DFT results

Ti_Hf–Al_Hf in monoclinic hafnium(IV) oxide (No. 14) was studied in HSE, where its pair binding energy (positive if bound) for (Al_Hf–Ti_Hf)⁰ from Al_Hf⁰ + Ti_Hf⁰ equals 0.16 eV, its pair binding energy (positive if bound) for (Al_Hf–Ti_Hf)⁻ from Al_Hf⁻ + Ti_Hf⁰ equals 0.13 eV, its pair binding energy (positive if bound) for (Al_Hf–Ti_Hf)²⁻ from Al_Hf⁻ + Ti_Hf⁻ equals -0.12 eV and its pair binding energy (positive if bound) for (Al_Hf–Ti_Hf)³⁻ from Al_Hf⁻ + Ti_Hf²⁻ equals -0.20 eV.
P_Si–Hf_Si in alpha-quartz silicon(IV) oxide (No. 154) was studied in HSE, where its pair binding energy (positive if bound) for E_F at the VBM equals 0.36 eV, its pair binding energy (positive if bound) for E_F at midgap equals 0.36 eV and its pair binding energy (positive if bound) for neutral defects equals 0.45 eV.